Computed values

crystal & space group & case & method & remark & result \\
\hline
Sc$_5$Sb$_4$Te & I4/m & (110) surface, terminated by half a layer of ScTe over ScSb & r2SCAN+rVV10 & - & electron work function 3.73 eV \\
CaTiSiO$_5$ & C2/c & O vacancy (V$_{O}$), site multiplicity 4, Wyckoff letter e, coordinates 0 0.07 0.25 & r2SCAN with HSE06 band edges & further charges may be stable & full width at half maximum of the emission band at 300 K for hole capture at charge +1 0.75 eV \\
Ca$_2$CdBr$_6$ & C2/m & - & r2SCAN+rVV10 & - & exfoliation energy (E$_{exf}$) 10.6 meV/Å^2; E$_{exf}$ 52 meV atom⁻¹; exfoliation energy relative to a lower-energy bulk stacking 10.8 meV/Å^2; monolayer ionization potential 7.79 eV \\
In$_2$Se$_5$ & I4/m & (110) surface, terminated by half a layer of Se over Se and In$_2$Se$_2$, from the bulk band edges & r2SCAN+rVV10 & - & electron affinity (EA) 4.40 eV \\